With r²SCAN+rVV10, we obtain for the CoSi (110) [P213]/InGaSb2 (100) [P-4m2] [zincblende (110)] interface a shortest distance across of 2.55 Å and an interface dipole of 0.92 eV.
Calculations on ScGa2 on diamond (110) with r²SCAN with HSE06 band edges (remark: this method failed its lab check) yield an electron barrier of 4.04 eV and a hole barrier of 1.26 eV.
With r²SCAN with HSE06 band edges, we obtain for YC2 on AlN (000-1) (remark: this method failed its lab check) an electron barrier of 2.70 eV and a hole barrier of 2.91 eV.
With r²SCAN+rVV10, we obtain for the Ag (001)/β-gallia-structured Al2O3 (100) interface (remark: this method failed a lab check: a work of adhesion's change between two substrates) a work of separation of 0.54 J/m², a work of adhesion (at most twice the metal's surface energy) of 0.54 J/m² and a contact angle of 126 degrees. Experimentally, Ag on Al2O3 (α) has a work of adhesion of 0.435 J/m² (solid metal, hydrogen atmosphere, high temperature, contact angle).
With r²SCAN+rVV10, we obtain for Fddd TiGe2(010) on Im-3m Mo(111) a work of separation of 3.90 J/m², a shortest distance across of 2.45 Å and a contact potential of 0.63 eV.
Calculations on GaO2H (100) [Pnma]/FeSi (100) [P213] with r²SCAN+rVV10 with HSE06 band edges yield a valence offset (film less substrate) of -3.77 eV and a conduction offset (film less substrate) of 0.30 eV.
With HSE06 + spin-orbit coupling, we obtain for the InGaSb (31.25% In)/AlSb heterojunction, strained to InAs (001) an electron barrier from the first layer into the second of 0.507 eV, a hole barrier from the first layer into the second of 0.551 eV, a calculated first layer's gap of 0.362 eV and a calculated second layer's gap of 1.419 eV.
With r²SCAN+rVV10, we obtain for the RbSmS2 (11-20) [R-3m]/YCuS2 (001) [Pnma] interface a work of separation of 0.62 J/m², a shortest distance across of 2.17 Å and an interface dipole of -1.07 eV.
Calculations on Re(0001) on TaN(11−20) (ε-TaN structure) with r²SCAN+rVV10 yield a work of separation of 3.13 J/m², a work of adhesion (at most twice the metal's surface energy) of 3.13 J/m², a contact angle of 91 degrees and a spacing of 1.92 Å.
Calculations on VB on Ge (001) with r²SCAN with HSE06 band edges (remark: this method failed its lab check) yield an electron barrier of 0.59 eV and a hole barrier of 0.06 eV.
Calculations on P-421m BaTe3(001) on P-43m Cu3TaS4(100) with r²SCAN+rVV10 yield a shortest distance across of 2.68 Å.
Calculations on the FeCo (110) [Pm-3m]/HoTl (100) [Pm-3m] interface with r²SCAN+rVV10 yield a work of separation of 3.46 J/m², a shortest distance across of 2.55 Å and a contact potential of 1.47 eV.